DFT results

formula; system; functional; remark; result
hydroxylated α-cristobalite SiO2(101) (single silanols, 4.9 OH/nm²); "C atom (in C6H19GaN3; bonded to 3 H and N; C-N 1.44 Å; one of 4 alike) of reacted Ga(NMe2)3 (turned into C6H19GaN3 (with H from the slab, on O)), θ = 0.61 nm⁻²"; r2SCAN+rVV10; other products may be lower; "shortest bond length C-H 1.09 Å; longest bond length C-H 1.10 Å; height above the adsorbate-free surface's top heavy atom 3.8 Å"
bare Ru(0001) slab; "Cl atom (in C2H6ClSi; bonded to Si, and to Ru of the surface) of reacted SiMe2Cl2 (split into C2H6ClSi (on Ru) and Cl (on Ru)), θ = 0.99 nm⁻²"; r2SCAN ΔSCF on r2SCAN+rVV10 geometries; "its lab check passed, but had no case like this; other products may be lower"; core-level Cl 2p3/2 binding energy (from the Fermi level, calibrated to one measured line) 198.96 eV